{"compound": "gaseous ScCl3(thf)⁻", "system": "doublet, anion of: trichloro(tetrahydrofuran)scandium", "method": "ωB97X-D3(BJ)", "Hirshfeld spin population on the tetrahydrofuran ligand": 0.05}